Calculated properties

| Formula | Space group | Case | Theory | Remark | Substitution energy [eV] |
|---|---|---|---|---|---|
| hexagonal CaYPd$_{4}$In$_{2}$ | No. 187 | $\mathrm{W_{Ca}}$, 1-in-4 replacement | r2SCAN+rVV10 | - | 3.91 |
| rhombohedral VTa$_{2}$NbC$_{4}$ | No. 166 | $\mathrm{Mo_{Nb}}$, 1-in-4 replacement | DFT (r2SCAN) | - | 1.43 |
| tetragonal AuCu$_{2}$Zn | No. 139 | $\mathrm{In_{Au}}$, 1-in-8 replacement | MS-B86bl | doubtful: it includes the strain energy of another functional's geometry | 0.71 |
| vacancy-ordered double perovskite rubidium chloroplatinate | Fm-3m, cubic | strontium replacing rubidium (SrRb), 1-in-8 replacement | DFT (PBEsol) | doubtful | -1.71 |
| rhombohedral Ca$_{3}$Ta$_{3}$WN$_{8}$ | No. 166 | $\mathrm{O_{N}}$ (6-fold site), 1-in-16 replacement | hybrid DFT (HSE06) | - | -1.77 |
| hcp Y | No. 194 | $\mathrm{Ta_{Y}}$, 1-in-36 replacement | TM | doubtful: it includes the strain energy of another functional's geometry | 1.67 |
| CoCu3Al6 | P3m1 | Zn substituting for Al (site 6 of 6), 1 in 18 | r2SCAN+rVV10 | - | 0.08 |
| ilmenite-type CuVO$_{3}$ | No. 148 | $\mathrm{Zr_{Cu}}$, 1-in-8 replacement | DFT (PBEsol) | - | -5.35 |
| rhombohedral HgZn$_{4}$SeTe$_{4}$ | No. 160 | $\mathrm{Sb_{Hg}}$, 1-in-4 replacement | MACE-MPA-0 (machine-learned potential) | - | 1.09 |
| monoclinic IrPt$_{4}$Pd$_{3}$ | No. 12 | $\mathrm{Au_{Pd}}$ (next to 4 Pd and 8 Pt), 1-in-12 replacement | DFT (r2SCAN) | - | 0.21 |
| tetragonal BaMg$_{2}$P$_{2}$ | No. 139 | $\mathrm{Se_{P}}$, 1-in-18 replacement | PET-OMat-S (machine-learned potential) | - | -0.90 |
| MgO2 | Pa-3 | Pb substituting for Mg, 1 in 16 | revTPSS | doubtful: it includes the strain energy of another functional's geometry | 5.14 |
| chalcopyrite CdGeP$_{2}$ | - | $\mathrm{Co_{Ge}}$, 1-in-8 replacement | DFT (PBEsol) | - | 0.92 |
| tetragonal Mo$_{3}$B$_{2}$ | No. 127 | $\mathrm{Zr_{Mo}}$ (12-fold site), 1-in-18 replacement | DFT (r2SCAN) | doubtful | 0.14 |
| MgCd3Se2Te2 | P3m1 | S substituting for Se (site 1 of 4), 1 in 12 | DFT (r2SCAN) | - | -0.02 |
| monoclinic Mg$_{2}$RhAl$_{4}$Ge$_{2}$ | No. 12 | $\mathrm{In_{Al}}$, 1-in-16 replacement | hybrid DFT (HSE06) | doubtful: it includes the strain energy of another functional's geometry | 0.90 |
| monoclinic Pb$_{2}$Sn$_{2}$HgS$_{5}$ | No. 8 | $\mathrm{Cl_{S}}$ (site 5 of 5), 1-in-15 replacement | DFT (PBEsol) | - | -0.23 |
| rhombohedral Al$_{4}$C$_{3}$ | - | $\mathrm{Mn_{Al}}$ (site 2 of 2), 1-in-16 replacement | PET-OMat-S (machine-learned potential) | - | 1.58 |
| Cu3SbSe4 | I-42m | Te substituting for Cu (site 2 of 2), 1 in 12 | N12 | doubtful: it includes the strain energy of another functional's geometry | 1.64 |
| Ag5In3 | Cmmm | Au substituting for Ag (site 1 of 3), 1 in 20 | optB88-vdW | doubtful: it includes the strain energy of another functional's geometry | -0.21 |
| tetragonal La$_{2}$Ru$_{2}$GeSi | No. 99 | $\mathrm{Pb_{Si}}$, 1-in-4 replacement | vdW-DF2 | doubtful: it includes the strain energy of another functional's geometry | 1.41 |
| NiB | Cmcm | S substituting for B, 1 in 12 | DFT (r2SCAN) | - | 2.99 |
| cubic YbPdCu$_{4}$ | No. 216 | $\mathrm{Ca_{Yb}}$, 1-in-4 replacement | DFT (PBEsol) | - | 0.48 |
| monoclinic In$_{4}$AlN$_{2}$As$_{3}$ | No. 8 | $\mathrm{Si_{In}}$ (next to 4 As), 1-in-12 replacement | DFT (r2SCAN) | - | -0.08 |
| Mg3Sc3Rh2 | P-62m | Lu substituting for Sc, 1 in 9 | hybrid DFT (HSE06) | - | 0.18 |
| triclinic Mo2SSeTe2 | P1, triclinic | antimony replacing selenium (SbSe), 1-in-6 replacement | r2SCAN+rVV10 | - | 1.98 |
| 1T-SiTe2 | P-3m1 | Bi substituting for Te, 1 in 36 | r2SCAN+D3(BJ) | - | 0.73 |
| trigonal AgAlS$_{2}$ | No. 156 | $\mathrm{Ru_{Ag}}$, 1-in-9 replacement | DFT (PBEsol) | - | 2.58 |
| Y3AlN | Pm-3m | Zn substituting for Al, 1 in 7 | MACE-MPA-0 (machine-learned potential) | - | 0.66 |
| monoclinic TlSbP$_{2}$S$_{6}$ | No. 4 | $\mathrm{In_{Tl}}$, 1-in-4 replacement | DFT (r2SCAN) | - | 0.49 |
| hexagonal V$_{3}$S$_{4}$ | No. 176 | $\mathrm{Ti_{V}}$, 1-in-12 replacement | hybrid DFT (HSE06) | - | -0.84 |
| HgZnSTe | P63mc | As substituting for Te, 1 in 8 | DFT (r2SCAN) | - | 1.20 |